Computed values

[PBE0-D3(BJ)/SMD//B3LYP-D4] the aqueous cleavage of the Al-N bond of Al(NH2)2(NH3)-NHAl(NH2)2(NH3) (a cluster model of AlN) by HF, 3 further explicit waters, etchant at 1 mol/L, a path on which the metal first binds the new group (remark: this method missed its lab check; the metal has fewer neighbors than in many solids, so may react far more easily than its film; the metal may hold too few waters; ωB97M-V's barriers on metals are below measured ones; forms with a further bridge, which can be much lower, were left out): activation free energy at 25 °C (largest rise from the reactants or any earlier minimum) = 50.7 kJ mol⁻¹, log10 of the Eyring rate constant per bond (s⁻¹) at 25 °C and 1 M etchant = 3.9
[r2SCAN-D4/SMD//B3LYP-D4] aqueous Si–Si bond cleavage in SiH2F-SiH3 (a cluster model of silicon) by H2O with the assistance of NH3, 3 additional explicit H₂O, etchant at 1 mol L⁻¹, associative reaction path (remark: this method missed its lab check): activation free energy at 25 °C (largest rise from the reactants or any earlier minimum) = 36.7 kJ mol⁻¹, log10 of the Eyring rate constant per bond (s⁻¹) at 25 °C and 1 M etchant = 6.4
[r2SCAN-D4/SMD//B3LYP-D4] the aqueous oxidation of the Ge-Ge bond of Ge(OGeH3)3-GeH3 (a cluster model of germanium under its native oxide) by HO2⁻, 3 further explicit waters, etchant at 1 mol/L, multistep oxidation (remark: this method missed its lab check; ωB97M-V's barriers for Ge and SiGe are far above those from measured etch rates): activation free energy at 25 °C (largest rise from the reactants or any earlier minimum) = 23.1 kJ mol⁻¹, log10 of the Eyring rate constant per bond (s⁻¹) at 25 °C and 1 M etchant = 8.7
[LC-ωPBE-D3(BJ)/SMD//B3LYP-D4] HF/H3O⁺ etching step that cleaves the Si-H bond of SiF3-H in aqueous solution, with 3 extra waters treated explicitly, 1 mol L⁻¹ preassembled etchant, via an associative path other than the lowest path identified (remark: this method missed its lab check): activation free energy at 25 °C (largest rise from the reactants or any earlier minimum) = 79.9 kJ mol⁻¹
[ωB97M-V/C-PCM//B3LYP-D4] reaction in water in which HO2⁻ oxidizes the Ge-H bond of Ge(SiH3)2(OH)-H (a molecular model of SiGe), single-step oxidation in 1 M etchant, 3 extra water molecules treated explicitly (remark: this method missed its lab check; probably too high, as this functional overestimates saddles with a long O-O bond; ωB97M-V's barriers for Ge and SiGe are far above those from measured etch rates): activation free energy at 25 °C (largest rise from the reactants or any earlier minimum) = 102.9 kJ mol⁻¹, log10 of the Eyring rate constant per bond (s⁻¹) at 25 °C and 1 M etchant = -5.2
[PBE0-D3(BJ)/SMD//B3LYP-D4] aqueous Si–N bond cleavage in Si(NH2)2F-NH2 (Si3N4 cluster model) by H2O with the assistance of H3PO4, with 3 extra explicit water molecules and 1 M etchant, via an associative route other than the lowest route identified (remark: this method missed its lab check; ωB97M-V's Si-N barriers are far below those from measured etch rates): activation free energy at 25 °C (largest rise from the reactants or any earlier minimum) = 56.9 kJ mol⁻¹
[LC-ωPBE-D3(BJ)/SMD//B3LYP-D4] breaking of the Zn-Se bond in a cluster model of ZnSe, Zn(OH)(H2O)2-SeH, on reaction with HF in the aqueous phase, 3 additional explicit H₂O, etchant at 1 mol L⁻¹, path starting with binding of the new group at the metal center (remark: this method missed its lab check; the metal has fewer neighbors than in many solids, so may react far more easily than its film; the metal may hold too few waters; ωB97M-V's barriers on metals are below measured ones): activation free energy at 25 °C (largest rise from the reactants or any earlier minimum) = 60.6 kJ mol⁻¹, log10 of the Eyring rate constant per bond (s⁻¹) at 25 °C and 1 M etchant = 2.2
[PBE0-D3(BJ)/SMD//B3LYP-D4] HF2⁻-induced splitting of the Si–N bond of the water-solvated silicon nitride cluster SiF3-NHSiH3, 6 additional explicit H₂O, etchant at 1 mol L⁻¹, associative reaction path (remark: this method missed its lab check; rough, as its top isn't a saddle; ωB97M-V's Si-N barriers are far below those from measured etch rates): activation free energy at 25 °C (largest rise from the reactants or any earlier minimum) = 32.7 kJ mol⁻¹, log10 of the Eyring rate constant per bond (s⁻¹) at 25 °C and 1 M etchant = 7.1
[ωB97M-V/C-PCM//B3LYP-D4] the aqueous cleavage of the Si-O bond of Si(CH3)(OH)2-OSiH3 (a cluster model of a low-k organosilicate) by acid hydrolysis with H3O⁺, 2 further explicit waters, etchant at 1 mol/L, associative path (remark: this method missed its lab check; probably too high, as the hydronium must stay beside the bond): activation free energy at 25 °C (largest rise from the reactants or any earlier minimum) = 81.1 kJ mol⁻¹, log10 of the Eyring rate constant per bond (s⁻¹) at 25 °C and 1 M etchant = -1.4
[ωB97M-V/C-PCM//B3LYP-D4] wet-chemical oxidation of silicon by an aqueous HF/H2O2 mixture as modeled at the Si-Si bond of the SiH2(OH)-SiH3 cluster, +3 explicit H2O, [etchant] = 1 mol/L, preassociated, alternative to the lowest path, stepwise oxidation (remark: this method missed its lab check): activation free energy at 25 °C (largest rise from the reactants or any earlier minimum) = 112.6 kJ mol⁻¹
[LC-ωPBE-D3(BJ)/SMD//B3LYP-D4] Si-Si bond oxidation of Si(OH)3-Si(SiH3)2GeH3 (SiGe cluster model) by HO2⁻ in aqueous solution, 3 extra explicit H2O, [etchant] = 1 M, multistep oxidation pathway (remark: this method missed its lab check): activation free energy at 25 °C (largest rise from the reactants or any earlier minimum) = 68.4 kJ mol⁻¹, log10 of the Eyring rate constant per bond (s⁻¹) at 25 °C and 1 M etchant = 0.8
[ωB97M-V/SMD//B3LYP-D4] reaction in water in which HO2⁻ oxidizes the Si-H bond of SiH(GeH3)(OH)-H (a molecular model of SiGe), 3 extra explicit H2O, [etchant] = 1 M, multistep oxidation pathway (remark: this method missed its lab check; probably too high, as this functional overestimates saddles with a long O-O bond): activation free energy at 25 °C (largest rise from the reactants or any earlier minimum) = 63.4 kJ mol⁻¹, log10 of the Eyring rate constant per bond (s⁻¹) at 25 °C and 1 M etchant = 1.7, log10 of the dilute-limit bimolecular TST rate constant per bond in M⁻¹ s⁻¹ at 25 °C = 3.6
[PBE0-D3(BJ)/SMD//B3LYP-D4] the aqueous cleavage of the Si-O bond of Si(CH3)(OH)2-OSiH3 (a cluster model of a low-k organosilicate) by F⁻, no further explicit waters, etchant at 1 mol/L, associative path (remark: this method missed its lab check; with so few waters the barrier may be far off): activation free energy at 25 °C (largest rise from the reactants or any earlier minimum) = 39.3 kJ mol⁻¹, log10 of the Eyring rate constant per bond (s⁻¹) at 25 °C and 1 M etchant = 5.9
[r2SCAN-D4/SMD//B3LYP-D4] aqueous Si–N hydrolysis of the Si(NH2)2(OH)-NHSiH3 cluster model of SiN_x with water as the attacking species, with 1 more explicit water, in pure H2O, adduct-forming associative path (remark: this method missed its lab check; ωB97M-V's Si-N barriers are far below those from measured etch rates): activation free energy at 25 °C (largest rise from the reactants or any earlier minimum) = 56.5 kJ mol⁻¹, log10(k_Eyring/s⁻¹) per bond at 25 °C in pure water = 2.9
[ωB97M-V/C-PCM//B3LYP-D4] the aqueous cleavage of the Si-O bond of Si(OH)2F-OSiH3 (a cluster model of SiO2) by HF, 2 further explicit waters, etchant at 1 mol/L, associative path (remark: this method missed its lab check): activation free energy at 25 °C (largest rise from the reactants or any earlier minimum) = 56.6 kJ mol⁻¹, log10 of the Eyring rate constant per bond (s⁻¹) at 25 °C and 1 M etchant = 2.9
[LC-ωPBE-D3(BJ)/SMD//B3LYP-D4] reaction of HF(aq) with the silicon nitride model cage Si4(NH)6 that breaks the Si–N bond of Si(OH)-NH at one corner (remaining corners terminated with H), with 3 extra explicit water molecules and 1 M etchant, via an associative route other than the lowest route identified (remark: this method missed its lab check; ωB97M-V's Si-N barriers are far below those from measured etch rates): activation free energy at 25 °C (largest rise from the reactants or any earlier minimum) = 18.8 kJ mol⁻¹